First-principles data

r2SCAN+rVV10 predicts that the (111) surface of non-polar orthorhombic (Pbcn) HfO2 (with water at a chemical potential of -1.5 eV from a free molecule's energy at 0 K, lowest termination found) (remark: not checked against measurements) has a water coverage of 4.2 H2O per nm².